First-principles data

The recoil ejection of N from the surface of initially bare Cu(111), then modified (added N: 1.5 per nm²) (kick along the outward normal to the N atom, which has 3 N-Cu bonds to the surface and is outermost, 0.66 nm² cell at 0 K) was studied in PBEsol on r2SCAN geometries (remark: the same calculation in r2SCAN missed its lab check on differences between elements' cohesive energies), where its E_removal (neutral N to infinite separation, unrelaxed) equals 4.36 eV.
Within r2SCAN with half a core hole, an O atom (neighbours Ga at 1.88 Å (which has 4 O), Ga at 1.95 Å (4 O), In at 2.19 Å (6 O), In at 2.58 Å (6 O)) in amorphous In-Ga-Zn oxide (In:Ga:Zn = 1:4:1) (defect-free, quenched sample 7, 1 eV broadening, energy scale calibrated to ZnO's measured peak) (remark: such values missed their lab check; a learned potential made the glass) is found to have a rising-edge energy at 0.25 Mb in the O K-edge absorption spectrum of 532.83 eV, a centre of gravity of the oxygen K-edge X-ray absorption spectrum over 528–548 eV of 538.59 eV, an energy position of peak 1 of 2 in the O K-edge X-ray absorption near-edge structure of 535.0 eV and a photon energy of O K-edge absorption peak 2 of 2 of 537.3 eV.
Within RPBE on r2SCAN geometries, one impact of a neutral 25 eV F atom on bromine-terminated silicon (100) in the 2×1 reconstruction (one Br at each end of every dimer) (normal incidence, impact parameter 0.93 Å to Br (2.1 Å above the top) and 0.70 Å to Si (at the top), slab at 0 K, at the instant of peak force on the projectile) (remark: not checked against measurements; one trajectory, not a mean) is found to have a P.E. w.r.t. the resting slab and a non-interacting projectile of 13.89 eV.
A defect pair of silicon-site titanium and a vacancy on the nitrogen sublattice in β-Si3N4 (P6_3/m) (N site with 3 Si ligands, mean bond length 1.73 Å, net spin moment 0 μB when the charge is +3 and 1 μB when it is +2, metastable geometry at charge +2) was studied in r²SCAN (remark: it has rearranged away from the named sites; one charge is never the lowest (negative U); such values missed their lab check), where its relaxation energy in charge state +3, from the equilibrium geometry of charge state +2 equals 0.66 eV, its Huang–Rhys factor S for relaxation in charge state +3 from the geometry of charge state +2 equals 13, its effective mode energy in charge state +3, one-dimensional +3/+2 configuration coordinate equals 39 meV, its relaxation energy in charge state +2, from the equilibrium geometry of charge state +3 equals 0.64 eV, its Huang–Rhys factor S for relaxation in charge state +2 from the geometry of charge state +3 equals 13 and its effective mode energy in charge state +2, one-dimensional +3/+2 configuration coordinate equals 38 meV.